LiSr4Tl12 in Im-3m by r2SCAN -> mass per unit volume 9.32 g/cm³, energy relative to the most stable decomposition products 29 meV atom⁻¹, cohesive energy of the solid 2.30 eV per atom, electronic DOS g(EF) 0.53 per eV per atom
AgPt3O4 in Pm-3n by r2SCAN -> mass per unit volume 13.17 g/cm³, energy relative to the most stable decomposition products 51 meV atom⁻¹, cohesive energy of the solid 4.36 eV per atom, electronic DOS g(EF) 0.22 per eV per atom
RbAu in Pm-3m by r2SCAN -> mass per unit volume 6.83 g/cm³, energy relative to the most stable decomposition products 21 meV atom⁻¹, cohesive energy of the solid 2.38 eV per atom; vs measured: density = 6.78 g/cm³ (CsCl type)
Er8Co23PdB16 in Fmmm by r2SCAN -> mass per unit volume 9.62 g/cm³, energy relative to the most stable decomposition products 32 meV atom⁻¹, electronic DOS g(EF) 0.26 per eV per atom
RbCu3Al4O8 in R-3m by r2SCAN -> mass per unit volume 5.07 g/cm³, energy relative to the most stable decomposition products 102 meV atom⁻¹, cohesive energy of the solid 5.41 eV per atom
Ni4FeO5 in I4/m by r2SCAN -> mass per unit volume 6.69 g/cm³, energy relative to the most stable decomposition products 85 meV atom⁻¹, cohesive energy of the solid 4.92 eV per atom
CaMgSbBr in P63mc by r2SCAN+rVV10 -> mass per unit volume 3.57 g/cm³, energy relative to the most stable decomposition products 86 meV atom⁻¹, cohesive energy of the solid 3.40 eV per atom
FeNiB2 in Amm2 by r2SCAN -> mass per unit volume 7.10 g/cm³, energy relative to the most stable decomposition products -8 meV atom⁻¹, electronic DOS g(EF) 0.28 per eV per atom